First-principles data

Within r2SCAN, orthorhombic In<sub>2</sub>Al<sub>2</sub>P<sub>3</sub>Bi (Amm2, #38) is found to have a hole eff. mass (directional harmonic avg.) of 0.151 m_0.
Within revTPSS, orthorhombic BaIn<sub>2</sub> intermetallic (Imma, #74) (remark: doubtful: the average over energy may be far from the value at the Fermi level itself, and can even change the other way) is found to have a DOS near E<sub>F</sub> (about ±0.4 eV) of 0.346 states/eV per atom.